Formula, Case, Method, Remark, Hf-O bond length (min) [Å], Length of the longest hafnium–oxygen bond [Å], Bond distance R(Hf–F) [Å], Hafnium–ruthenium bond distance to the adsorbate [Å]
amorphous HfO2 with 6.7 F per nm², "surface Hf atom (bonded to 5 O and F, and to Ru of the adsorbate; 3.3 Å below the adsorbate-free surface's top heavy atom) beside intact adsorbed RuCp2, coverage 0.84 per nm²", r2SCAN+rVV10, "one small patch, and a learned potential made the glass; the surface is metastable, as it has a lower form", 1.97, 2.59, 2.13, 3.57